DFT results

benzotriazole adsorbed on amorphous SiO2 with 4.1 OH per nm² (coverage 0.69 × 10¹⁴ cm⁻², molecular state) was studied in HSE06-D3//r2SCAN+rVV10 (remark: the same calculation in r2SCAN+rVV10 missed its lab check; one small patch, and a learned potential made the glass; the surface is metastable, as it has a lower form), where its adsorption energy (negative if bound) equals -1.55 eV.